DFT results

| compound | space group | method | remark | result | lab value |
|---|---|---|---|---|---|
| CaPrCdSbO6 | Pc, #7 | HSE06 hybrid DFT | 4f levels left out | calculated minimum direct energy gap 4.03 eV; calculated band gap with SOC 4.02 eV | - |
| AlB3C3 | R-3c | HSE06 hybrid DFT | - | calculated minimum direct energy gap 1.83 eV | - |
| sodium hexafluoroantimonate(V) | Fm-3m, #225 | HSE06 hybrid DFT | - | calculated minimum direct energy gap 7.71 eV | - |
| Ba3Ru2O9 | R-3c, #167 | HSE06 hybrid DFT | - | calculated minimum direct energy gap 0.68 eV | - |
| Tl2BaTe2O8 | R-3m, #166 | HSE06 hybrid DFT | - | calculated minimum direct energy gap 3.71 eV | - |
| Ag2InSbO6 | P-1 | r2SCAN+rVV10 | - | calculated minimum direct energy gap 0.20 eV | - |
| GeRuTeO7 | P21/c, #14 | r2SCAN+rVV10 | - | calculated minimum direct energy gap 0.85 eV | - |
| MgSc2ZrO6 | Ibca, #73 | HSE06 hybrid DFT | - | calculated minimum direct energy gap 5.89 eV; calculated band gap with SOC 5.89 eV | - |
| FeScSe3 | C2/m, #12 | r2SCAN+rVV10 | - | calculated minimum direct energy gap 0.89 eV | - |
| Ag3In(PO4)2 | C2/m, #12 | HSE06 hybrid DFT | - | calculated minimum direct energy gap 3.29 eV | - |
| Y3BO3N2 | Pmmm, #47 | HSE06 hybrid DFT | - | calculated minimum direct energy gap 4.11 eV | - |
| Cs3Au3Bi2 | P21/m, #11 | HSE06 hybrid DFT | - | calculated minimum direct energy gap 1.54 eV; calculated band gap with SOC 1.52 eV | - |
| Sr3Sc2O6 | Cmcm, #63 | HSE06 hybrid DFT | - | calculated minimum direct energy gap 4.04 eV; density 4.52 g/cc; signed distance to the hull of all other phases (positive above) 35 meV per atom | - |
| Mn2TiO6 | P42/mnm, #136 | HSE06 hybrid DFT | - | calculated minimum direct energy gap 1.92 eV | - |
| MgFe2Al2HfV2O12 | P1, #1 | r2SCAN+U | - | calculated minimum direct energy gap 1.00 eV | - |
| IrTeO6 | R-3, #148 | HSE06 hybrid DFT | - | calculated minimum direct energy gap 1.11 eV | - |
| CdZnTe2 | P-4m2 | HSE06 hybrid DFT | - | calculated minimum direct energy gap 1.75 eV; calculated band gap with SOC 1.45 eV | - |
| ordered As2Se1.5S1.5 | P31m, #157 | HSE06 hybrid DFT | - | calculated minimum direct energy gap 2.14 eV; calculated band gap with SOC 1.91 eV | As2Se1.5S1.5 (amorphous): optical gap = 2.0 eV |
| Ca7Ru2O12 | R32, #155 | HSE06 hybrid DFT | - | calculated minimum direct energy gap 2.88 eV | - |
| Rb2N2Cl | Pmmm, #47 | r2SCAN meta-GGA | - | calculated minimum direct energy gap 0.31 eV | - |
| ZnO | Pa-3 | HSE06 hybrid DFT | - | calculated minimum direct energy gap 1.87 eV | ZnO (P63mc): band gap = 3.2 eV (bulk) |
| CuFeInO4 | P21/m, #11 | r2SCAN+U | - | calculated minimum direct energy gap 2.04 eV | - |
| GaTi3O6 | P63/mcm, #193 | r2SCAN+U | - | calculated minimum direct energy gap 0.93 eV | - |
| CuNi2O3 | Ama2, #40 | r2SCAN+U | - | calculated minimum direct energy gap 1.23 eV | - |